[r2SCAN meta-GGA] Li₃Yb₃BiSb₂ (P6̄2m): E_form = -1.0 eV per atom
[r2SCAN meta-GGA] Ag₂BrCl₃ (R3̄m): V/N = 25 Å^3/atom
[r2SCAN meta-GGA] thallic oxide (Tl₂O₃) (Pnma): calculated E_gap = 0.0 eV; vs measured: Tl2O3 (Ia-3): band gap 1.4 eV
[DFT (PBE)] potassium trifluoroberyllate (KBeF₃) (P2₁2₁2₁): ρ = 2.22 g/cc, ΔE vs. competing phases = -12 meV/atom, atomization energy per atom = 4.76 eV per atom